{"compound": "freestanding (001)-oriented ZrO₂ thin film 6 cation layers thick, cut from the ferroelectric orthorhombic Pca2_1 phase", "system": "polar axis [001], substitutions of 2 F for one O, 1 per side per 27 Å², surfaces named by the polarization before relaxation", "method": "PBEsol on r2SCAN+rVV10 geometries", "remark": "not checked against measurements; the film left that phase as it relaxed, and what it became depends on the search; rough, as the bare film leaves this phase", "surface reaction energy for HF on the bare film, per O swapped for 2 F with H₂O eliminated (negative if downhill) [eV]": -2.922}
{"compound": "freestanding (111)-oriented HfO₂ thin film 5 cation layers thick, cut from the ferroelectric orthorhombic Pca2_1 phase", "system": "polar axis: c, adsorbed H₂O: 1 per face, cell area: 45 Å²", "method": "r2SCAN on r2SCAN+rVV10 geometries", "remark": "the same calculation in r2SCAN+rVV10 missed its lab check; includes the effect of the field from its faces' net charge", "adsorption energy per H₂O relative to the bare film (negative if favorable) [eV]": -1.631}
{"compound": "freestanding (001)-oriented tetragonal Hf₀.₅Zr₀.₅O₂ (P42/nmc) thin film with a thickness of 6 cation layers", "system": "3.6 x 3.6 x 5.2 Å reference cell for hkl, interleaved Hf and Zr planes, top and bottom surfaces each with 1 H₂O adsorbed per 26 Å² cell", "method": "LDA on r2SCAN+rVV10 geometries", "remark": "the same calculation in r2SCAN+rVV10 missed its lab check; the film left that phase as it relaxed, and what it became depends on the search", "adsorption energy per H₂O relative to the bare film (negative if favorable) [eV]": -2.481}